A neutral V vacancy (site 1 of 2) in HfV3C4 (space group R-3m) (32-atom cell) was studied in DFT (PBEsol), where its DOS within ~0.4 eV of E_F equals 0.423 states/eV per atom.
A Cd-for-Ag substitution (CdAg) (site 1 of 2) in Ag₃Sn (space group I4/mmm) (site fraction 1/24) was studied in DFT (LDA), where its DOS within ~0.4 eV of E_F equals 0.319 states/eV per atom.
Within HSE12, Al substituting for Pt in Ba4PtPd2 (space group I-42d) (1 in 4) is found to have a DOS within ~0.4 eV of E_F of 0.438 states/eV per atom.
A neutral Sc antisite on the Al site (ScAl) in LaScAl₂ (space group Fm3̄m) (32 atoms per supercell) was studied in r2SCAN+SOC, where its DOS within ~0.4 eV of E_F equals 0.558 states/eV per atom.
Zr₆RhAl₂ (space group P6̄2m) was studied in DFT (PBEsol), where its DOS within ~0.4 eV of E_F equals 0.996 states/eV per atom.
Mg₂FeCu₇In₂ (space group Cmm2) (close dopant pair) was studied in hybrid DFT (HSE06), where its DOS within ~0.4 eV of E_F equals 0.340 states/eV per atom, its spin polarization near the Fermi level equals -2.14 %, its total magnetization of the cell equals 5.753 μB and its maximum local spin moment equals 3.138 μB.
A Zn-for-Cu substitution (ZnCu) in Ca₄Cu (space group Cc) (site fraction 1/6) was studied in r2SCAN+rVV10, where its DOS within ~0.4 eV of E_F equals 0.875 states/eV per atom.
Within rVV10, a neutral U antisite on the W site (UW) in UWB₄ (space group Cmmm) (24 atoms per supercell) is found to have a DOS within ~0.4 eV of E_F of 0.788 states/eV per atom, a spin polarization near the Fermi level of 7.31 % and a maximum local spin moment of 0.746 μB.
RhCoAl2 (space group Fm-3m) was studied in DFT (PBEsol), where its DOS within ~0.4 eV of E_F equals 0.407 states/eV per atom.
Within DFT (LDA), a Zn-for-Mg substitution (ZnMg) (site 5 of 5) in Mg₁₅Co (space group P6̄m2) (site fraction 1/45) (remark: doubtful) is found to have a DOS within ~0.4 eV of E_F of 0.552 states/eV per atom and a total magnetization of the cell of 2.244 μB.
UVC₂ (space group Pnma) was studied in DFT (PBEsol) (remark: doubtful: the average over energy may be far from the value at the Fermi level itself, and can even change the other way), where its DOS within ~0.4 eV of E_F equals 0.955 states/eV per atom.
A Ni-for-Au substitution (NiAu) (site 1 of 3) in Au₅Cu₃ (space group Cmmm) (site fraction 1/20) was studied in optB88-vdW, where its DOS within ~0.4 eV of E_F equals 0.319 states/eV per atom.